Computed values

Task: estimate the r²SCAN with HSE06 band edges result for $\mathrm{Nd_{Sc}}$ in scandium tellurate in P4$_2$/mnm.
Answer: unpaired electrons outside 4f shells (charge +1) 1, unpaired electrons outside 4f shells (charge 0) 0.00 and unpaired electrons outside 4f shells (charge -2) 0.00

Q: What does r²SCAN with HSE06 band edges give for Sm vacancy in RbSmO2 in R-3m?
A: The unpaired electrons outside 4f shells (charge +1) is 0.00, the unpaired electrons outside 4f shells (charge 0) is 1, the unpaired electrons outside 4f shells (charge -1) is 0.00, the unpaired electrons outside 4f shells (charge -2) is 1 and the unpaired electrons outside 4f shells (charge -3) is 0.00.

Q: What does r²SCAN+rVV10 with HSE06 band edges give for $\mathrm{Pr_{Mg}}$ in magnesium chloride diammoniate in C2/m (remark: The perfect crystal gains by a distortion that a defect or a carrier set off in another calculation, so it is probably unstable at 0 K, and these numbers are for the undistorted form)?
A: The unpaired electrons outside 4f shells (charge +1) is 0.00 and the unpaired electrons outside 4f shells (charge 0) is 1.

Task: estimate the r²SCAN with HSE06 band edges result for Pr at the In position in ordered In0.5Al0.5N in Pmc2_1, #26.
Answer: unpaired electrons outside 4f shells (charge +1) 1 and unpaired electrons outside 4f shells (charge 0) 0.00

Q: What does r²SCAN with HSE06 band edges give for Nd on Na's site in Rb2NaHoF6 in I4/m?
A: The unpaired electrons outside 4f shells (charge +2) is 0.00, the unpaired electrons outside 4f shells (charge +1) is 1, the unpaired electrons outside 4f shells (charge 0) is 0.00 and the unpaired electrons outside 4f shells (charge -1) is 1.

Q: What does r²SCAN with HSE06 band edges give for $\mathrm{Ho_{Mg}}$ in B5 I1 Mg8 N10 in Imma (8i site at (0.2, 0.25, 0.03)) (remark: further charges may be stable)?
A: The unpaired electrons outside 4f shells (charge +1) is 0.00 and the unpaired electrons outside 4f shells (charge 0) is 1.

Task: estimate the r²SCAN with HSE06 band edges result for $\mathrm{Pr_{Li}}$ in Li1 O2 Pr1 in P2$_1$/c (remark: further charges may be stable).
Answer: unpaired electrons outside 4f shells (charge +2) 0.00, unpaired electrons outside 4f shells (charge +1) 1 and unpaired electrons outside 4f shells (charge -1) 1

Q: What does r²SCAN with HSE06 band edges give for $\mathrm{Gd_{Zn}}$ in Mg1 S4 Zn3 in I$\bar{4}$2m (Wyck. 4d, x/a = 0, y/b = 0.5, z/c = 0.25)?
A: The unpaired electrons outside 4f shells (charge +1) is 0.00, the unpaired electrons outside 4f shells (charge 0) is 1 and the unpaired electrons outside 4f shells (charge -1) is 0.00.

Q: What does r²SCAN+rVV10 with HSE06 band edges give for Nd on Zn's site in defect chalcopyrite ZnGa2Te4 in I-4?
A: The unpaired electrons outside 4f shells (charge +1) is 0.00, the unpaired electrons outside 4f shells (charge 0) is 1 and the unpaired electrons outside 4f shells (charge -1) is 0.00.

Task: estimate the r²SCAN with HSE06 band edges result for $\mathrm{Pr_{Sr}}$ in strontium magnesium molybdate in I4/m (remark: further charges may be stable; Its formation energy is below zero at every Fermi level, so either the crystal takes up this defect in bulk, or a competing phase that would limit it isn't listed).
Answer: unpaired electrons outside 4f shells (charge +1) 0.00 and unpaired electrons outside 4f shells (charge 0) 1

Q: What does r²SCAN+rVV10 with HSE06 band edges give for thulium on the potassium site in cubic antiperovskite K3OI (remark: further charges may be stable)?
A: The unpaired electrons outside 4f shells (charge +2) is 0.00, the unpaired electrons outside 4f shells (charge +1) is 1 and the unpaired electrons outside 4f shells (charge 0) is 0.00.

Q: What does r²SCAN+rVV10 with HSE06 band edges give for $\mathrm{Tb_{W}}$ in 3R-tungsten diselenide in R3m (remark: further charges may be stable)?
A: The unpaired electrons outside 4f shells (charge 0) is 3 and the unpaired electrons outside 4f shells (charge -1) is 0.00.